DFT results

At the LDA level, cubic PbZrO₃ (Pm3̄m, No. 221) (Pmmm initial structure) (remark: doubtful: it includes the strain energy of another functional's geometry) shows a total energy with respect to the Pm3̄m structure of -0.01 meV/atom.